Computed values

GaAs(110) with OH singly bound to each top Ga and H singly bound to each top As, etch step *Ga + *AsH + HCl(g) + H2O(g) → *Ga-Cl + *AsH-H + H2O(g) (HCl splitting its H-Cl bond over Ga and AsH, with H2O as the proton's relay), 1.35 nm² cell / r2SCAN+rVV10 (remark: the surface is metastable, as it has a lower form) / bond distance of the new Ga–Cl bond in the final state 2.20 angstrom / bond distance of the new As–H bond in the final state 1.50 angstrom